Simulation summary

compound & symmetry & system & functional & remark & result \\
\hline
tetragonal TiMg & #129 & - & r2SCAN & - & rigidity modulus 31 GPa; modulus of elasticity 80 GPa \\
triclinic Mo$_7$CoBa$_{24}$O$_{48}$ & #2 & - & r2SCAN & the magnetic order is undecided & max. atomic moment 1.77 Bohr magnetons; magnetization 0.03 T; min(E$_{non}$-FM) − E$_{FM}$ 0.0 meV per magnetic atom \\
orthorhombic GeO (germanium(II) oxide) & #19 & - & r2SCAN & - & average volume per atom 15.5 A^3/atom \\
Mg2CdZnSe4 & I-42m & (102) surface & r2SCAN & - & E$_{vac}$ − E$_{VBM}$ 6.24 eV \\
orthorhombic Pb$_8$Mn$_{11}$ (1 0 0) surface & #62 & - & r2SCAN & on the Mn side of (100), next to Mn, at a higher saddle than the lowest, with the bond at 1.11 Å & H$_2$ dissociation TS energy (r2SCAN) 0.17 eV \\
orthorhombic Ba$_5$P$_2$O$_2$ (1 0 0) surface & #46 & - & r2SCAN & - & γ$_{surf}$ 0.50 J/m2 \\
triclinic V$_3$NiO$_8$ & #1 & - & r2SCAN+U & - & average volume per atom 11.4 A^3/atom \\
rhombohedral V$_7$Ta$_6$ & #166 & - & r2SCAN, harmonic & - & frequency of the lowest-lying optic mode at the Brillouin-zone centre (r²SCAN, imaginary taken as negative) 74 cm⁻¹; highest Γ-point phonon frequency without LO-TO splitting (r2SCAN) 349 cm⁻¹; minimum r2SCAN phonon frequency at cell-doubling zone-boundary points (negative if imaginary) 38 cm⁻¹; phonon ω$_{min}$ (r2SCAN, negative if imaginary, else 0) 0 cm⁻¹; highest frequency in the r²SCAN phonon dispersion 349 cm⁻¹; r²SCAN mean phonon frequency 184 cm⁻¹ \\